First-principles data

rutile (TiO2), Cu substitutional on Ti (Cu_Ti), charge +2, spin 5/2, about C1 symmetry, nucleus: Cu with 6 O at 1.95 to 1.97 Å, part of the defect and with the most spin by r2SCAN on HSE06 geometries (remark: transition-metal guests' couplings missed their lab check; a lower, rearranged state exists; much of the isotropic part may be the PAW potential's error; the orbital term is left out, and may be large) -> isotropic ⁶³Cu hyperfine coupling a -126 MHz
monoclinic HfO2 (space group P21/c), Cu on Hf's site, charge 0, spin 1/2, about C1 symmetry, nucleus: Cu with 4 O at 1.81 to 1.89 Å, part of the defect, 3.06 Å from the atom with the most spin by DFT-HSE06 (remark: transition-metal guests' couplings missed their lab check; a lower, rearranged state exists) -> isotropic ⁶³Cu hyperfine coupling a -5.12 MHz, axial ⁶³Cu hyperfine coupling b (A∥ = a + 2b) 2.40 MHz
alpha-quartz SiO2, Cu in an interstitial position (Cu_i), charge 0, spin 1/2, about C2 symmetry, nucleus: Cu with 2 O at 2.15 to 2.16 Å and 1 Si at 2.33 Å, part of the defect and with the most spin by DD-PBE0 on HSE06 geometries (remark: transition-metal guests' couplings missed their lab check; this charge is never the stable one; much of the isotropic part may be the PAW potential's error; the orbital term is left out, and may be large) -> isotropic ⁶³Cu hyperfine coupling a 3676 MHz
zinc-blende Si0.5Ge0.5, Cu substitutional on Si (Cu_Si), an ordered alloy, charge 0, spin 1/2, about Cs symmetry, nucleus: Cu with 4 Ge at 2.33 to 2.39 Å, part of the defect, 2.39 Å from the atom with the most spin by r2SCAN on HSE06 geometries (remark: transition-metal guests' couplings missed their lab check; not the lowest state that a search found; not HSE06's ground state; probably depends on the cell's size; a mean over unlike nuclei or directions; sensitive to the k-mesh; much of the isotropic part may be the PAW potential's error; rough, as it's sensitive to the k-mesh; the orbital term is left out, and may be large) -> isotropic ⁶³Cu hyperfine coupling a -45.8 MHz